PNi2GaO6 in R3 by HSE06 → net magnetization 0.00 μB per atom
PbLi2Dy in Fm-3m, in the DyPd2Pb lattice by HSE06 → net magnetization 1.02 μB per atom
Fe3TiY2Ge4 in C222 by r²SCAN → net magnetization 0.66 μB per atom
CrPtF6 in P-1, spins alternating (100) planes by HISS → net magnetization 0.12 μB per atom
Ni7Mn in R-3m by PBEsol → net magnetization 0.36 μB per atom
CuCa2F8 in C2/m by r²SCAN → net magnetization 0.09 μB per atom
TiYH6 in Fm-3m by LDA → net magnetization 0.12 μB per atom
D03 AlFe3, under uniaxial strain of -1.2% in the [111] direction by r²SCAN → net magnetization 1.86 μB per atom; vs expt.: unstrained AlFe3 (Fm-3m): saturation moment per atom 1.3 μB
Co2Gd2B3C in P1, at p = 6 GPa by r²SCAN → net magnetization 1.84 μB per atom
Mn2NiMoO6 in R3 by PBEsol (remark: doubtful) → net magnetization 0.72 μB per atom
ZnMnBaF6 in P312 by B3LYP → net magnetization 0.56 μB per atom
Sr2Fe2O5 in Pbcm, +1.6% uniaxial strain along [010], other dimensions held by HSE06 → net magnetization 1.11 μB per atom
V2ErCs3O8 in P-3m1 by PBEsol → net magnetization 0.21 μB per atom
InFeHf2 in P4/mmm by PBEsol → net magnetization 0.00 μB per atom
CuFe2Cr in I4/mmm by r²SCAN (remark: doubtful) → net magnetization 0.56 μB per atom
GaFeInF6 in C2 by AM05 → net magnetization 0.44 μB per atom
Cu4NiSi2S7 in C2 by r²SCAN → net magnetization 0.14 μB per atom
MoCrTi2 in P4/mmm by r²SCAN → net magnetization 0.69 μB per atom
AlFe6Ge in P-6m2, ferromagnetic by optPBE-vdW → net magnetization 1.59 μB per atom
Cu3Pt2Co in Pmmm, biaxially strained by +1% in the (001) plane by LDA → net magnetization 0.38 μB per atom
FeRuMg2O6 in R3, R3 ordering, 100% unlike pairs by HSEsol (remark: doubtful: the run may have ended in a false, metastable or unconverged electronic or spin state) → net magnetization 0.40 μB per atom
Ni3Pt3Co2 in Cm by HSE06 → net magnetization 0.96 μB per atom
Co7Cu5 in P3m1 by PBEsol → net magnetization 0.92 μB per atom
MgNi2Ga in Fm-3m, on the lattice of MgPd2Ga by WC (remark: doubtful) → net magnetization 0.00 μB per atom
V2MnBaK2O8 in P-3m1 by DD-RSH-CAM → net magnetization 0.36 μB per atom
Rh2Co3 in I4/mmm by PBEsol+SOC → net magnetization 1.01 μB per atom
Cu3Mn3Se8 in R-3m, magnetic moments in a 120° arrangement by r²SCAN → net magnetization 0.00 μB per atom
CaMn2NP in Cmcm by HSE06 → net magnetization 1.11 μB per atom
Zn2Au2Co2ZrHf in P-4m2 by TM → net magnetization 0.40 μB per atom
Pd5Mn in Amm2, +1.5% axial strain along [100] at fixed cross-section by HSE06 → net magnetization 0.07 μB per atom
Mn2Pu in P6_3/mmc by LDA (remark: doubtful) → net magnetization 0.82 μB per atom
AuCu3-type Ga3Np by PBEsol → net magnetization 0.00 μB per atom